Computed values

1. aqueous equilibrium [MoO3(OH)]⁻ + C9H7NO ⇌ [MoO3(C9H6NO)(H2O)]⁻, ligand, in any protonation state: 8-hydroxyquinolinate: LC-ωPBE-D3(BJ)/SMD//B3LYP-D4 with no outer waters (remark: not checked against measurements, and ωB97M-V/SMD's mean absolute error on binding constants is 8.1 log units) decadic logarithm of K_eq at 25 °C -1.2
2. aqueous equilibrium [WO4]²⁻ + C2H4O2 + H2O ⇌ [WO2(C2H3O2)(OH)3]²⁻, ligand, in any protonation state: acetate: ωB97M-V/SMD//B3LYP-D4 with 12 explicit outer waters plus a DLPNO-CCSD(T) correction found without them (remark: not checked against measurements, and ωB97M-V/SMD's mean absolute error on binding constants is 1.8 log units) decadic logarithm of K_eq at 25 °C -3.3